Simulation summary

- TaV3Al12 [P42/mnm]: PBEsol, harmonic lowest Γ-point optical phonon frequency (PBEsol, negative if imaginary) 97 1/cm, PBEsol maximum zone-center phonon frequency without the nonanalytic term 418 1/cm, PBEsol-calculated frequency of the lowest-lying cell-doubling phonon (negative for an unstable mode) 58 1/cm, largest imaginary phonon frequency from PBEsol (shown as negative, 0 if none) 0 1/cm, maximum phonon frequency (PBEsol) 423 1/cm, average phonon wavenumber in GGA-PBEsol 269 1/cm